DFT results

Ga₃Ir on ZrO₂ | r²SCAN with HSE06 band edges (remark: a learned potential made the glass; doubtful) | hole barrier 4.126 eV
Hf₀.₂Si₀.₈O₂ in contact with InGaAs₂ | r²SCAN with hybrid band edges (remark: a learned potential made the glass; this method failed its lab check) | electron barrier 4.551 eV | hole barrier 3.884 eV
VAu2 on GaN(000-1) | r²SCAN with HSE06 band edges (remark: this method failed its lab check) | electron barrier 1.48 eV | hole barrier 1.67 eV
TiSb₂/ZnO(0001) contact | r²SCAN with HSE06 band edges (remark: this method failed its lab check) | electron barrier -0.73 eV | hole barrier 3.23 eV
cubic AlAs(110) deposited on cubic SiGe(110), coincidence cell 2 | HSE06 (remark: this method missed its lab check) | valence offset (film less substrate) -0.84 eV | conduction offset (film less substrate) 0.11 eV
orthorhombic TiSi(210)/tetragonal Ca₂ZnN₂(001) interface | r²SCAN+rVV10 (remark: this method failed a lab check: work of separation) | work of separation 1.34 J/m²
interface between Mo(110) and Si-terminated CoSi(111) | r²SCAN+rVV10 | work of separation 4.62 J/m² | work of adhesion (at most twice the metal's surface energy) 4.62 J/m² | contact angle 68 degrees | spacing 1.64 Å
interface between TiN(001) and anatase-structured TiO₂(001) | r²SCAN+rVV10 with HSE06 band edges | electron barrier 0.01 eV